First-principles data

With DFT-r2SCAN, we obtain for Bi-doped β-Ga2O3 (C2/m, 4.17% of Ga sites substituted, 1.6×10²¹ cm⁻³) (periodic array of neutral dopants, site beside 6 O, at the undoped r2SCAN lattice, site symmetry m, no spin-orbit coupling) (remark: not checked against measurements) a calculated band center of the Bi s-derived in-gap state above the valence band edge of 1.35 eV, a calculated lower bound of the Bi s defect band in the gap, referenced to the VB edge of 1.18 eV, a calculated top of the Bi s level in the gap above the valence band edge of 1.42 eV, a percentage occupation of the Bi s level in the gap of 100 % and a Bi site projection of the Bi s impurity level in the gap of 28 %.